Computed values

According to r²SCAN+rVV10, the reaction MoOCl3* + H2 → MoHOCl2* + HCl on methyl-terminated amorphous SiO₂ (model SiOCH, 2.8 Si-CH₃ nm⁻² and 1.4 OH nm⁻²) with MoOCl₄ chemisorbed via O-H* + MoOCl₄ → O-MoOCl₃* + HCl (surface cell area 1.45 nm²) (remark: one patch of a glass that a learned potential made; the reference surface relaxed to a lower form; the slab may have a lower form) has a d_TS(H–Cl) of the bond formed in the reaction of 1.70 Å, a d_TS(Mo–H) of the bond formed in the reaction of 1.90 Å, an interatomic H–H distance at the TS for a bond that breaks of 0.92 Å, a d_TS(Mo–Cl) of the bond cleaved in the reaction of 2.71 Å, a lower bound for the imaginary normal-mode frequency of the first-order saddle point of 523 cm⁻¹ and a zero-point energy correction to the transition-state energy relative to the separated reactants of 0.11 eV.